First-principles data

Within HSE06, GaInSc2N4 [P2/m, #10] is found to have a theoretical bandgap energy of 2.80 eV.
ZnTi2La [P4/mmm, #123] was studied in HSE06, where its theoretical bandgap energy equals 0.00 eV.